Calculated properties

thermal ALD of Cu on Cu(111) from Cu(hfac)2, then N2O, doses: 10 Pa for 2 s then 100 Pa for 10 s, with 5 s purges, hfac: hexafluoroacetylacetonate
functional: a mean-field microkinetic model on rev-vdW-DF2 (worse than guessing on published processes)
remark: this model missed its lab check; the precursor already loosens a ligand as it lands; the model has no sink for the precursor's carbon, so any that stays limits growth; saturation is unsure, as dense layers rebuild the surface; no growth of Cu, with solid Cu2O favoured; that may be false, as this functional puts deposition too far uphill
net Cu growth per cycle at 400 °C: 0.00 atoms/nm²